Simulation summary

| Crystal | Space group | Functional | Cell volume per atom [Å³ per atom] |
|---|---|---|---|
| In3Al2As3Sb2 | No. 160 | PBEsol | 28.5 |